Computed values

Calculations on calcium on the silicon site (CaSi) in alpha-silicon nitride (P31c) (6c Wyckoff site, 4 N neighbors, mean distance 1.74 Å) with HSE06 hybrid DFT (remark: this charge state isn't settled) yield a distance from the Ca atom to its nearest neighbour, N (charge +4) of 2.30 Å, a displacement of the Ca atom from the lattice site (charge +4) of 1.94 Å, a distance from the Ca atom to its nearest neighbour, N (charge +2) of 2.26 Å, a displacement of the Ca atom from the lattice site (charge +2) of 2.16 Å, a distance from the Ca atom to its nearest neighbour, N (charge -1) of 2.25 Å and a displacement of the Ca atom from the lattice site (charge -1) of 2.01 Å.

With ωB97M-V/C-PCM//B3LYP-D4, we obtain for the aqueous cleavage of the Ge-H bond of Ge(SiH3)F2-H (a cluster model of SiGe) by F⁻ (3 further explicit waters, etchant at 1 mol/L, associative path) (remark: this method missed its lab check; ωB97M-V's barriers for Ge and SiGe are far above those from measured etch rates) a Gibbs energy barrier at 25 °C (largest rise from the reactants or any minimum reached first) of 135.1 kJ/mol and a log10 of the Eyring rate per bond in s⁻¹ (25 °C, 1 mol/L of etchant) of -10.9.

Calculations on an O atom (neighbours Ga at 1.84 Å (which has 4 O), Ga at 1.89 Å (5 O), In at 2.14 Å (6 O)) in InGaZnO4 (amorphous) (quenched, defect-free, sample ID 7, 1 eV broadening applied, energy calibrant: measured ZnO peak) with LAK with a full core hole on r²SCAN geometries (remark: such values missed their lab check; a learned potential made the glass) yield an onset of the O K-edge absorption (where the cross-section reaches 0.25 Mb) of 532.66 eV, a centroid of the O K-edge absorption (over 528 to 548 eV) of 538.58 eV, a peak energy of the O K-edge absorption (1st of 3 peaks) of 535.5 eV, a peak energy of the O K-edge absorption (2nd of 3 peaks) of 538.2 eV and a peak energy of the O K-edge absorption (3rd of 3 peaks) of 541.7 eV.

With rev-vdW-DF2, we obtain for adsorbed NH splitting into H* and N* on Si-terminated MnP-type RhSi(011) (cell axes ordered b < a < c) (remark: this method missed its lab check) an activation barrier from the adsorbed reactant of 1.62 eV.

With HSE06 ΔSCF on r²SCAN geometries, we obtain for an In atom (with a share of the trapped electrons; neighbours O at 2.07, 2.14 and 2.15 Å; nearest metal In at 2.87 Å; 1.81 Å from the defect) at an O vacancy (charge 0; the missing O was bonded to 4 In; nearest metals In at 1.8 Å, In at 2.2 Å, In at 2.3 Å, In at 2.4 Å and Ga at 3.6 Å) in amorphous In-Ga oxide (In:Ga = 3:1) (remark: not checked against measurements; a learned potential made the glass) a core-level In 3d binding-energy shift (relative to its element's mean in the defect-free film) of -0.34 eV.

Calculations on the gas-phase dissociative electron attachment e⁻ + SbH2(NEtMe) → SbH(NEtMe) + H⁻ with B2GP-PLYP-D3(BJ)//ωB97X-D3(BJ) (remark: not checked against measurements) yield a thermochemical threshold energy at 0 K of 2.04 eV.

With optB88-vdW//r²SCAN+rVV10, we obtain for the reaction Ru(EtCp)2 → Ru(EtCp)* + EtCp* (Ru(EtCp)2 = bis(ethylcyclopentadienyl)ruthenium) at a full inhibitor layer of acetic acid (bound by AcOH → C2H3O2* + ½ H2; 6.7 per nm²), less one molecule per cell, on bare Cu(111) (1.48 nm² cell) (remark: not checked against measurements; an unconfirmed saddle; the inhibitors move aside, over an unknown barrier) a transition-state energy (relative to the separated reactants) of 2.71 eV, an activation barrier (from the adsorbed state) of 3.59 eV and a shift of the transition-state energy by the inhibitor (inhibited less uninhibited surface, each at its best site) of 2.94 eV.

With transition-state theory on PBE0-D3(BJ) with Lindemann falloff, we obtain for the gas-phase reaction Cu(hfac)2 → Cu(hfac)(CF3) + CF3C(O)CHCO (hfac: hexafluoroacetylacetonate) (remark: the same calculation in ωB97M-V missed its lab check on main-group rates; a bond opens before this saddle, over an unknown barrier) a log10 of an upper bound on the rate constant in s⁻¹ (300 °C, in 100 Pa of N2) of -8.8.

With detailed balance with unit sticking on RPBE//rev-vdW-DF2, we obtain for AlClF2 on Al-terminated Al3Ta(110) (remark: the same calculation in rev-vdW-DF2 missed its lab check on binding energies) a log10 of the desorption rate constant in s⁻¹ (200 °C) of -0.7, a log10 of the desorption rate constant in s⁻¹ (300 °C) of 2.4 and a log10 of the desorption rate constant in s⁻¹ (400 °C) of 4.5.

Calculations on the fragmentation of gas-phase Co(CO)(NO)(PH3)⁺ to CO⁺ and neutral Co(NO)(PH3) with ωB97M-V//ωB97X-D3(BJ) (remark: not checked against measurements; spin-contaminated) yield a dissociation energy at 0 K of 8.84 eV.

With HSE06 + transition-state theory with a kT/h prefactor, we obtain for O-vacancy defect near the interface of an amorphous HfO2 film on amorphous SiO2 (2.0 Å into the amorphous HfO2 from interface 1, total charge 0, reaction: among the atoms of the O vacancy + H2, a step that breaks Hf-H, Hf-O, Hf-H, Hf-O, Hf-O and Hf-H and forms Hf-O, Hf-H, Hf-O, Hf-O, Hf-O, Hf-O, Hf-H, Hf-H and O-Si) (remark: one path at one site in one model; a more direct path may be much lower; may include a change elsewhere in the stack; not checked against measurements) a log10 of the zero-point-corrected reverse rate per second (at 125 °C) of 5.9 and a log10 of the zero-point-corrected reverse rate per second (at 400 °C) of 9.0.

Calculations on an O vacancy near the interface of HfO2/SiO2 on the Si(001) substrate (1.1 Å into the amorphous HfO2 from interface 2, the first interface of SiO2 with HfO2, total charge 0, reaction: the O vacancy + H2 → 2 H on its cations) with RPBE (remark: one path at one site in one model; the H2 is bound to the site; a doubtful saddle; no saddle lies above both ends; not checked against measurements) yield an energy of the transition state relative to the neutral site alone and H2 in the gas of 0.98 eV.